First-principles data

formula, system, functional, remark, result
single K atom on free-standing monolayer 1H-WSe2 with a single W vacancy, adatom binding site reached from the lower side, r2SCAN+rVV10, -, "Bader effective charge of K, positive for electron loss 0.88 e; Hirshfeld moment on K 0.00 Bohr magnetons; M_tot 1 Bohr magnetons; r_min(K–Se) 3.14 Å"
K interstitial defect in hydrogenated a-C with 36 at.% H, "in the 0 charge state, mean over the most stable site of each cell", r²SCAN, the glass is a bond-switching model; charge or spin leaves the guest in some cells; an electronic state is unsure, "Bader effective charge of K, positive for electron loss 0.84 e; M_tot 1 Bohr magnetons"
K atom dissolved interstitially in amorphous Ru50Ta50, "relaxation started from the biggest holes in the network, averaged over sites", r²SCAN, a learned potential made the glass, Bader charge of K at rest 0.48 e; Bader volume of K at its equilibrium site 13.4 Å^3; μ(K) at the equilibrium site 0.0 Bohr magnetons; distance from K to its nearest neighbor at rest 2.65 Å
K atom dissolved interstitially in amorphous Ti42C17N41, "relaxation started from the biggest holes in the network, averaged over sites", r²SCAN, a learned potential made the glass, Bader charge of K at rest 0.70 e; Bader volume of K at its equilibrium site 14.7 Å^3; μ(K) at the equilibrium site 0.0 Bohr magnetons; distance from K to its nearest neighbor at rest 2.48 Å